Simulation summary

Within DFT-r2SCAN, the (1 0 -1) surface plane of yttrium zirconium oxide (YZr4O9) (P1) (outermost layer 2 O, subsurface 2 O and Zr, from the bulk band edges) is found to have a conduction band minimum below the vacuum level of 2.80 eV.
Li_i diffusion in VLiSi2O6 pyroxene (ion charge: 1, path: the easiest) was studied in r2SCAN+U on a learned potential's paths, where its migration barrier E_m equals 0.54 eV.
The (1 1 1) surface plane of Cr-Al compound Cr3Al (Pm-3n) (outermost layer half a plane of Cr, subsurface Al) was studied in DFT-r2SCAN, where its surface energy σ equals 1.96 J m⁻².
A Ga-on-Zn antisite defect in zinc gallate (Imma) was studied in DD-RSH-CAM, where its ε(+/0) − E_v equals 4.84 eV and its E_c − ε(+/0) equals 0.03 eV.
Li at the Mg position in enstatite (magnesium metasilicate) (8c site (0.14, 0.12, 0.51), most favorable growth conditions for this defect) was studied in r2SCAN with HSE06 band edges (remark: further charges may be stable), where its formation energy with the Fermi level at midgap equals -0.10 eV.
L12 Fe3Ge (1 1 0) (outermost layer half a plane of Fe, subsurface FeGe) was studied in DFT-r2SCAN, where its mean in-plane tensile surface stress equals 2.1 N/m.
Within r2SCAN with HSE06 band edges, C at the O position in In2O5P (P-1) (Wyck. 2i, x/a = 0.21, y/b = 0.18, z/c = 0.71) is found to have a free-to-bound emission linewidth at room temperature (hole capture in charge state -2) of 0.64 eV.
Within r2SCAN+rVV10 with HSE06 band edges, Li on Ca's site in BaCaMgSbP (Cmc21) (in the growth that favours it most) (remark: further charges may be stable) is found to have a formation energy with the Fermi level at midgap of 1.32 eV.